Computed values

YC (C2/m, #12) was studied in r²SCAN, where its formation energy per atom equals -0.4 eV/atom.
Within RPBE, Ta4C3 (R3m, #160) (remark: +0.39 eV on another face) is found to have a relative adsorption energy E_ad(H) − E_ad(OH) at the RPBE level of 0.79 eV.